DFT results

Q: What does hybrid DFT (HSE06) give for W on Hf's site in HfO2 (Pca21) (charge +1, spin 1/2, about C1 symmetry, nucleus: Hf with 7 O at 2.03 to 2.26 Å, 3.48 Å from the atom with the most spin) (remark: hardly checked against measurements for such a metal; the electron may be partly the host's own; the isotropic part lacks core polarization)?
A: The smallest-magnitude principal value of the ¹⁷⁷Hf hyperfine tensor is 8.14 MHz, the principal component of A(¹⁷⁷Hf) with the second-largest magnitude is 8.67 MHz and the hafnium-177 hyperfine interaction tensor eigenvalue farthest from zero is 9.60 MHz.